Computed values

At the r2SCAN level, an In atom (bonded to 6 O; 3.92 Å from the defect) at an O vacancy holding one H (charge +1; as H on metal; the missing O was bonded to 3 In and 1 Zn; nearest metals Zn at 1.9 Å, In at 2.1 Å, In at 2.2 Å, In at 2.4 Å and In at 3.6 Å) in amorphous In-Ga-Zn oxide (In:Ga:Zn = 4:1:1) (remark: such values missed their lab check, which had only other elements; a learned potential made the glass) shows a quadrupole coupling C_Q of ¹¹⁵In of 146 MHz and a field-gradient asymmetry η of 0.78.